Computed values

crystal, system, functional, remark, isotropic hyperfine parameter a for ¹¹B [MHz], dipolar hyperfine coupling T of ¹¹B (A∥ = a_iso + 2T) [MHz]
c-BN, "iron-for-boron substitution (FeB), charge 0, spin 5/2, about Td symmetry, nucleus: B with 4 N at 1.56 Å, 3.61 Å from the atom with the most spin, mean of 6 alike", HSE06, in a test radical the isotropic part was over 25% off the all-electron value, -0.03, 0.53